r2SCAN+D3(BJ) predicts that Rb2HfFBr5 (I4mm) has a formation energy of -2.3 eV per atom. SOGGA11 predicts that Ba2SrS3 (Immm) has a formation energy of -1.9 eV per atom. DFT-LDA predicts that Be2Zn3Se5 (R3m, #160) has a formation energy of -0.7 eV per atom. GGA-PBEsol predicts that SnHg3STe3 (Pmm2, #25) has a formation energy of -0.1 eV per atom.